Calculated properties

formula, case, theory, shortest bond from adsorbate H to surface Mo [Å]
hydrogen adatom on bromine-precovered molybdenum (321) (7.2 × 10¹⁴ Br atoms/cm²), in-plane cell area 1.11 nm², rev-vdW-DF2, 1.94